Crystal; Space group; Case; Functional; Remark; Result
zircon-type ZrSiO4; -; La_Zr–La_Zr center, charge +2, spin 2, about C2 symmetry, nucleus: La with 8 O at 2.30 to 2.73 Å, part of the defect, 4.85 Å from the atom with the most spin, mean of 2 alike; PBEsol on HSE06 geometries; the defect's images may have set the spin's place; Voronoi spin population of the atom 0.016 electrons
α-cristobalite SiO2(101) surface with a single-silanol density of 4.9 nm⁻²; -; "reaction O-Co(C5H5)* + MeOH → O-Co(OMe)* + CpH (co-reactant's ligand exchange; following O-H* + CoCp2 → O-Co(C5H5)* + CpH; the grafted Co is bonded to one O and one OH of the surface), 1.63 nm² slab cell"; r2SCAN+rVV10; "the reference surface isn't in its lowest form; the reference surface relaxed to a lower form"; "net Bader charge of the reacting Co atom at the saddle point 1.29 e; net Bader charge of the reacting O atom at the saddle point -1.16 e; net Bader charge of the reacting H atom at the saddle point 0.40 e"
planar-constrained hexagonal h-AlN with 8.33% of the cations replaced by Sr and 8.33% by Zr; -; zero external stress, random alloy modelled by one Al40Sr4Zr4N48 SQS; HSE06 on r2SCAN+rVV10 geometries; not checked against measurements; "highest occupied level relative to that of the wurtzite phase, aligned at the anions 0.49 eV; shift of the conduction band minimum from its wurtzite-phase value, referenced to the anions 0.18 eV"
BN; F-43m; Be on B's site next to Si on B's site, charge 0; r2SCAN; such values missed their lab check; "initial-state N 1s BE shift vs. pristine bulk (one atom, 1.0 Å from defect center) -0.68 eV; nitrogen 1s initial-state chemical shift in binding energy, referenced to the perfect lattice and averaged over the 2 atoms in the lower-valued of 2 distinct sets lying 2.1 Å from the centre of the defect -1.06 eV; N 1s BE(defective) − BE(pristine), initial state only, 2-atom mean for the higher-valued of 2 kinds of site at 2.1 Å from the defect centre 0.36 eV; initial-state N 1s BE shift vs. pristine bulk (one atom, 2.8 Å from defect center) -1.26 eV; initial-state N 1s BE shift vs. pristine bulk (one atom, 2.9 Å from defect center) 0.38 eV"
sliding vdW heterobilayer (top layer MgCl2, bottom layer PtSe2, 0° twist, initial stacking AbC AbC, final stacking AbC BcA); -; atomic planes listed from the bottom, A/B/C for anions, layers strained to share one in-plane unit cell; LDA; "not checked against measurements; the LDA lacks long-range dispersion"; interlayer binding energy (in AbC BcA stacking) 7.76 meV/Å²
amorphous Ga2O3; -; O atom (bonded to 3 Ga at 1.82 to 2.02 Å), defect-free, quenched sample 8; HSE06 on r2SCAN geometries; "such values missed their lab check; a learned potential made the glass; the sign means little, as η is near 1"; electric quadrupole coupling constant C_Q of the O-17 nucleus 5.00 MHz
H interstitial near the interfaces of ZrO2 on SiO2 on Si(001); -; at 2.4 Å from interface 2 into a-ZrO2 (first SiO2/a-ZrO2 interface), q = +1: bonded to 1 O, q = -1: bonded to 2 Zr; HSE06; "one site in one model; one charge is only metastable; the H stays a proton, with its electrons on the stack's own atoms; not converged with the cell's size; this method missed its lab check"; "(+1/0) charge transition level above the Si VBM 1.26 eV; Ec − E(+1/0), Si -0.14 eV; thermodynamic transition level ε(+1/0) relative to the valence band maximum of amorphous SiO2 4.73 eV; (+1/0) charge transition level below the CBM of amorphous SiO2 2.74 eV; thermodynamic transition level ε(+1/0) relative to the valence band maximum of amorphous ZrO2 4.40 eV; (+1/0) charge transition level below the CBM of amorphous ZrO2 0.67 eV"
polar orthorhombic (Pca21) ZrO2 with Ba on 3.12% of the cation sites and Mo on 3.12% of the cation sites; -; no applied stress, one quasirandom Zr30BaMoO64 supercell, lowest-energy route found for polarity inversion of 32 f.u., path unconstrained; r2SCAN+rVV10; -; "volume per cation site at the transition state 34.70 Å3; calculated band-gap energy (at the transition state) 2.57 eV"
reaction Ru(Me-amd)2(CO)2* → Ru(Me-amd)(CO)2* + Me-amd* on Ru(10-15) precovered with 5.9 CH3 per nm²; -; 1.69 nm² cell, Me-amd: N,N'-dimethylacetamidinate; harmonic transition-state theory on RPBE//rev-vdW-DF2; "the layer rearranges into a higher form than its reference, and a lower one may exist; the search may have missed a lower arrangement of the layer; may be too fast, as any rise to the separated fragments isn't counted; the reactant is unbound in this method, so this means little"; "log10 of the forward rate coefficient in s⁻¹ at 200 °C 13.0; log10 of the forward rate coefficient in s⁻¹ at 300 °C 13.1; log10 of the forward rate coefficient in s⁻¹ at 400 °C 13.1"
amorphous Ga-Zn oxide (Ga:Zn = 1:1); -; "Ga atom (with a share of the trapped electrons; neighbours O at 1.87, 1.92 and 2.12 Å; nearest metal Ga at 2.59 Å; 4.32 Å from the defect) at interstitial H (charge -1; as a hydroxyl; nearest metals Zn at 2.2 Å, Zn at 2.4 Å, Ga at 2.5 Å, Ga at 3.0 Å and Ga at 3.0 Å)"; r2SCAN; "such values missed their lab check; a learned potential made the glass; metals trap two of the electrons; includes a lasting rearrangement of the glass"; "nuclear quadrupole coupling constant C_Q of ⁷¹Ga -33.5 MHz; electric-field-gradient (EFG) asymmetry η 0.88"
amorphous InGaZnO4 (cooled at 3 K/ps); -; "metal with a share of the trapped electrons at an O vacancy holding one H (charge -1; with two electrons trapped on metals)"; r2SCAN; "such values missed their lab check; a learned potential made the glass; some sites may ionize in a larger cell; some sites include a lasting rearrangement of the glass; most sites are probably less stable than at charge +1"; "site-averaged magnitude of the ⁷¹Ga NMR quadrupolar coupling C_Q (24 such Ga sites) 23.2 MHz; lowest absolute value of e²qQ/h (C_Q) for ⁷¹Ga among 24 such sites occupied by gallium 8.8 MHz; magnitude of the strongest ⁷¹Ga NMR quadrupolar coupling C_Q among 24 such Ga sites 50.7 MHz; 1σ dispersion of the absolute quadrupole coupling constant C_Q of gallium-71 over 24 sites occupied by gallium 9.8 MHz"
a-In-Ga-O (cation ratio In:Ga = 1:5); -; "Ga atom (bonded to 4 O; 2.61 Å from the defect) at an O vacancy holding one H (charge -1; as H on metal; the missing O was bonded to 1 In and 2 Ga; nearest metals Ga at 1.7 Å, In at 1.8 Å, Ga at 2.2 Å, Ga at 3.2 Å and Ga at 3.3 Å)"; LAK on r2SCAN geometries; "such values missed their lab check; a learned potential made the glass; metals trap two of the electrons, and in HSE06 such forms are almost never as stable as charge +1; the sign means little, as η is near 1"; nuclear quadrupole coupling constant C_Q of ⁷¹Ga -11.0 MHz